Calculated properties

| formula | symmetry | system | functional | midgap formation energy [eV] |
|---|---|---|---|---|
| gamma-GaSe | #160 | N_Se center, Wyckoff position 3a at (0, 0, 0.29), chemical potentials most favourable to the defect | r²SCAN+rVV10 with HSE06 band edges | 1.47 |